{"formula": "ordered Ta0.125Nb0.875", "sg": "I4/mmm, no. 139", "xc": "RPBE", "adsorption energy of H by RPBE [eV]": -0.80, "adsorption energy of Cl by RPBE [eV]": -2.12, "adsorption energy of H less that of Cl by RPBE [eV]": 1.32}
{"formula": "TiNbIr2", "sg": "P4/mmm, no. 123", "case": "(102) slab", "xc": "RPBE", "adsorption energy of H by RPBE [eV]": -0.587}
{"formula": "WZnAl2", "sg": "I4/mmm", "case": "(112) surface", "xc": "RPBE", "adsorption energy of H by RPBE [eV]": -0.56, "adsorption energy of N by RPBE [eV]": -1.26, "adsorption energy of H less that of N by RPBE [eV]": 0.70}
{"formula": "Dy2Pd2Ge3", "sg": "Cmcm, no. 63", "case": "(112) slab", "xc": "RPBE", "adsorption energy of H by RPBE [eV]": -0.29}
{"formula": "MnFe6Ga6", "sg": "Immm", "case": "(010) surface", "xc": "RPBE", "adsorption energy of H by RPBE [eV]": -0.71, "adsorption energy of OH by RPBE [eV]": -0.36, "adsorption energy of H less that of OH by RPBE [eV]": -0.35}
{"formula": "Li2InBi", "sg": "Fm-3m, no. 225", "case": "(111) slab", "xc": "RPBE", "adsorption energy of H by RPBE [eV]": 0.46, "adsorption energy of OH by RPBE [eV]": -0.85, "adsorption energy of H less that of OH by RPBE [eV]": 1.31}
{"formula": "ZrNbAs", "sg": "Pnma", "case": "(210) surface", "xc": "RPBE", "adsorption energy of H by RPBE [eV]": -1.01, "adsorption energy of N by RPBE [eV]": -2.02, "adsorption energy of H less that of N by RPBE [eV]": 1.011}
{"formula": "V3Se4", "sg": "C2/m, no. 12", "case": "(20-1) slab, slab: large", "xc": "RPBE", "adsorption energy of H by RPBE [eV]": 0.67}
{"formula": "Pd8Si2P", "sg": "C2/m, no. 12", "case": "(201) slab", "xc": "RPBE", "adsorption energy of H by RPBE [eV]": 0.00, "adsorption energy of OH by RPBE [eV]": 0.16, "adsorption energy of H less that of OH by RPBE [eV]": -0.17}
{"formula": "Ni2Ir", "sg": "Cmcm", "case": "(131) surface", "xc": "RPBE", "adsorption energy of H by RPBE [eV]": -0.49, "adsorption energy of S by RPBE [eV]": -1.891, "adsorption energy of H less that of S by RPBE [eV]": 1.40}
{"formula": "1T-nickel ditelluride", "case": "(0001) slab", "xc": "RPBE", "adsorption energy of H by RPBE [eV]": 0.62, "adsorption energy of N by RPBE [eV]": 2.54, "adsorption energy of H less that of N by RPBE [eV]": -1.919}
{"formula": "PrCu2Ge2", "sg": "I4/mmm, no. 139", "case": "(103) slab", "xc": "RPBE", "adsorption energy of H by RPBE [eV]": 0.20, "adsorption energy of S by RPBE [eV]": -1.19, "adsorption energy of H less that of S by RPBE [eV]": 1.39}
{"formula": "CuAl2-type iron digermanide", "case": "(110) slab", "xc": "RPBE", "adsorption energy of H by RPBE [eV]": -0.147}
{"formula": "Mg4Ag5In", "sg": "P4/mmm", "case": "(001) surface", "xc": "RPBE", "remark": "relaxed again to a volume 8% larger than its try's", "adsorption energy of H by RPBE [eV]": 0.24}
{"formula": "CaHgCd2", "sg": "Cmcm, no. 63", "xc": "RPBE", "remark": "+0.40 eV and +0.24 eV on other faces", "adsorption energy of H by RPBE [eV]": 0.11}
{"formula": "Li2Sn2S3", "sg": "C2/m, no. 12", "case": "(001) slab", "xc": "RPBE", "adsorption energy of H by RPBE [eV]": 1.11}